Simulation summary

compound & case & theory & remark & result \\
\hline
GaN:Sb (P63mc, [Sb] = 1.2×10²¹ cm⁻³, 2.78% of N sites) & periodic dopants in charge state q = 0, undoped lattice parameters from r2SCAN, w/o SOC & TASK on r2SCAN geometries & not checked against measurements & band velocity relative to the undoped band's (corrected for the array's band folding, conduction band, at the level that one electron per dopant would reach) 0.98; spectral weight kept by the unfolded band (conduction band, at the level that one electron per dopant would reach) 88 %; share of the band on Sb (conduction band, at the level that one electron per dopant would reach) 0.9 %; share of the band on the replaced atom before doping (conduction band, at the level that one electron per dopant would reach) 1.8 % \\
Si(110) slab with H atoms on the remaining surface sites & band of the Si-N stretch of NH2 bonded to Si (one mode per cell) at the reacting site after the step NH3(g) → NH2* + H* (at two bonded surface atoms (bare Si and bare Si)), cell area 1.3 nm² & GGA-PBEsol & not checked against measurements; the product may have lower forms & infrared intensity (per cell, field normal to the surface) 6.4 km/mol \\